First-principles data

We ran PBEsol with the coupling to phonons on Ra3Pt2 (R-3m) and found that its electronic specific heat coefficient γ is 5.05 mJ/(mol K²). We ran DFT-HSE06 on SnBrCl (Pnma) and found that its calculated minimum direct band gap is 3.75 eV. When L21 Cu₂HfAl is calculated with DFT-r2SCAN, the formation energy is -0.4 eV atom⁻¹. When Ti₃Mo₄B₈C₂ (Immm) is calculated with time-dependent r²SCAN, the energy of the dominant peak in the electron energy-loss spectrum from time-dependent DFT is 25.2 eV.